First-principles data

The reaction C2H2N3* + H* → triazole at a full inhibitor layer of 1,2,4-triazole (bound by triazole + NH2* → C2H2N3* + NH3; 3.4 per nm²) on amorphous Si<sub>3</sub>N<sub>4</sub> surface with 4.3 NH<sub>2</sub> nm⁻² and 4.3 NH nm⁻² (slab cell with a surface area of 1.16 nm²) was studied in rev-vdW-DF2//r2SCAN+rVV10 (remark: r2SCAN+rVV10 missed its lab check on layers' densities and losses; a higher saddle may lie on the way; its edge-sharing tetrahedra may be unusually reactive; one patch of a glass that a learned potential made; the slab has a lower form), where its kinetic barrier equals 1.68 eV.
The reaction Cl* + H* → HCl(g) (recombinative desorption) at the two atoms of one dimer (Ge-Cl and Si-H) on Ge(001)-(2×1):H surface, apart from the reacting sites (lateral cell area of 2.56 nm²) was studied in r2SCAN+rVV10 (remark: this method missed its lab check on barriers; the saddle may be that of another motion), where its activation energy barrier (E<sub>a</sub>) equals 2.33 eV, its reverse barrier from the adsorbed products equals 0.01 eV and its overall energy barrier including desorption (largest rise from any state to a later one) equals 2.46 eV.
Within rev-vdW-DF2//r2SCAN+rVV10, the reaction AsH3 → AsH2* + H* (opening one of the surface's Si-Si bonds) on (110) face of silicon in which every outermost atom carries one hydrogen atom (slab cell with a surface area of 1.25 nm²) (remark: r2SCAN+rVV10 missed its lab check on barriers) is found to have a barrier height measured from the adsorbed state of 2.09 eV and a ΔE‡ relative to the separated reactants of 1.94 eV.
The reaction nPrCOOH → C4H7O2* + H* (by O-H scission, opening one of the surface's Si-O bonds; nPrCOOH = butanoic acid) on SiOCH model surface of methylated a-SiO<sub>2</sub> (2.8 Si-CH<sub>3</sub>/nm², 1.4 OH/nm²) (slab cell with a surface area of 1.45 nm²) was studied in rev-vdW-DF2//r2SCAN+rVV10 (remark: r2SCAN+rVV10 missed its lab check on barriers; one patch of a glass that a learned potential made; the slab may have a lower form), where its barrier height measured from the adsorbed state equals 1.72 eV and its ΔE‡ relative to the separated reactants equals 0.81 eV.